Q: What does r²SCAN give for Ca2In8Ga (P4/mmm)?
A: The resistivity times mean free path along worst axis is 16.5 ×10⁻¹⁶ Ω m².

Task: estimate the r²SCAN result for the 57Fe Mössbauer spectrum of Ti2FeNiSb2 (titanium iron nickel antimonide) (R3m).
Answer: isomer shift against α-iron (Fe) 0.02 mm/s, quadrupole splitting (Fe) 0.26 mm/s, field gradient Vzz (Fe) 1.54 ×10²¹ V/m² and field gradient's asymmetry (Fe) 0.00

Task: estimate the r²SCAN result for the Sc-In-Sn compound Sc6InSn (P4/mmm) (remark: metallic, and in good metals electrons carry most of the heat).
Answer: bulk over shear modulus 1.62, longitudinal sound speed 5.21 km/s, transverse sound speed 3.03 km/s, mean sound speed 3.36 km/s, Debye temperature 352 K and minimum lattice thermal conductivity 0.77 W/(m K)

Task: estimate the r²SCAN result for SrHoIO6 (P-31c).
Answer: electron density of states mass 0.69 m_e, effective density of conduction states at 300 K 1.4e+19 per cm³, distance to the next conduction band 0.36 eV, hole mass 5.7 m_e, hole density of states mass 8.7 m_e and effective density of valence states at 300 K 6.5e+20 per cm³

Task: estimate the r²SCAN result for RhSbF6 (Fm-3m).
Answer: hydrostatic bulk modulus 93.5 GPa

Task: estimate the r²SCAN result for La2HgC2 (lanthanum mercury carbide) (C2/c).
Answer: nearest neighbours (C–C) 1.34 Å, nearest neighbours (La–C) 2.48 Å and nearest neighbours (La–Hg) 3.25 Å

Q: What does r²SCAN+rVV10 give for CsCuZrSe3 (Cmcm)?
A: The quadrupole coupling size (Cu) is 6.14 MHz, the highest NQR line (Cu) is 3.13 MHz, the field gradient Vzz (Zr) is 2.06 ×10²¹ V/m², the field gradient's asymmetry (Zr) is 0.71, the quadrupole coupling size (Zr) is 8.76 MHz and the highest NQR line (Zr) is 2.43 MHz.

Task: estimate the r²SCAN result for TlHg2PdF8 (thallium mercury palladium fluoride) (P-1).
Answer: distance to the next valence band of its spin 0.00 eV